DFT results

compound & space group & case & method & result \\
\hline
tetragonal TiAl₃ & I4/mmm & point defect Cd_{Al}, lowest-energy inequivalent site & r2SCAN meta-GGA & q_Bader(Cd) -1.14 e; magnetic moment on the Cd atom 0 μB; relaxation volume 5.6 Å^3; nearest Cd–Al separation 2.74 Å; nearest Cd–Ti separation 2.92 Å \\
zinc-blende CdTe & F4̄3m & V_{Cd}–Cl_{Te}, charge -1, atom: Cd with 1 Cl at 2.74 Å and 3 Te at 2.82 Å, 2.7 Å from the defect & r2SCAN meta-GGA & ground-state Bader charge of Cd 0.70 e; Bader charge difference Δq of Cd (defective minus pristine crystal) 0.10 e \\
zinc-blende InP & - & Se_{P}–Cd_{In}, charge 0, atom: Cd with 3 P at 2.52 Å and 1 Se at 2.77 Å, part of the defect & r2SCAN meta-GGA & ground-state Bader charge of Cd 0.62 e \\
tetragonal Ti₂CN & I4₁/amd & point defect Cd_{N}, alloy with ordered site occupancies & r2SCAN meta-GGA & q_Bader(Cd) -0.32 e; magnetic moment on the Cd atom 0 μB; relaxation volume 17.9 Å^3; nearest Cd–Ti separation 2.43 Å; nearest Cd–C separation 3.02 Å; nearest Cd–N separation 3.05 Å \\
trigonal Ta₂C & P3̄m1 & point defect Cd_{C} & r2SCAN meta-GGA & q_Bader(Cd) -0.73 e; magnetic moment on the Cd atom 0 μB; relaxation volume 18.1 Å^3; nearest Cd–Ta separation 2.51 Å; nearest Cd–C separation 3.14 Å \\
ZrN & Fm-3m & Cd migration by the interstitial mechanism & r2SCAN meta-GGA & net atomic charge of Cd from Bader analysis, lowest-energy state -0.80 e; magnetic moment of Cd in the lowest-energy state 0 μB; relaxation volume in the lowest-energy state 28.8 Å^3; shortest Cd–N interatomic distance in the most stable configuration 2.05 Å; shortest Cd–Zr interatomic distance in the most stable configuration 2.49 Å \\